Calculated properties

BaGeSiS4 in P21/m, Pm on Ge's site by r2SCAN+rVV10 with HSE06 band edges -> N_unpaired (excluding 4f, q = +1) 0.00, N_unpaired (excluding 4f, q = 0) 1, N_unpaired (excluding 4f, q = -1) 0.00
PrBO3 in Pnma, interstitial Pr by r2SCAN with HSE06 band edges -> N_unpaired (excluding 4f, q = +3) 0.00, N_unpaired (excluding 4f, q = +2) 1, N_unpaired (excluding 4f, q = +1) 0.00, N_unpaired (excluding 4f, q = 0) 1, N_unpaired (excluding 4f, q = -1) 0.00, N_unpaired (excluding 4f, q = -2) 1
Ac1 O6 Tm1 W1 in P312, no. 149, Zr_{Tm} defect by r2SCAN with HSE06 band edges (remark: further charges may be stable) -> N_unpaired (excluding 4f, q = +1) 0.00, N_unpaired (excluding 4f, q = 0) 1
CuTiPSe5 in P-1, #2, praseodymium replacing copper, atomic position 2i: 0.04, 0.35, 0.37 by r2SCAN+rVV10 with HSE06 band edges (remark: further charges may be stable) -> N_unpaired (excluding 4f, q = +2) 0.00, N_unpaired (excluding 4f, q = +1) 1